{"compound": "α-cristobalite SiO2(101) with a single-silanol density of 4.9 nm⁻²", "system": "band of the skeletal bend at N bonded to two C and Hf (mixed with the Hf-N stretch of N bonded to two C and Hf; bend of OH bonded to Hf and Zr; one mode per cell) at the reacting site after the step Zr-O-H* + Hf(NMe2)4 → Zr-O-Hf(NMe2)3* + HNMe2 (earlier: ZrCl4 binds at O-H and loses Cl as HCl, then H2O replaces the grafted group's Cl with OH, releasing HCl (three times)), 1.6 nm² cell", "method": "r2SCAN+rVV10", "remark": "not checked against measurements; the product may have lower forms", "infrared intensity (per cell, field normal to the surface) [km/mol]": 7.5}